Calculated properties

- MnCo2B4 (No. 71), 90° spin spiral: PBEsol V/N 7.5 Å^3/atom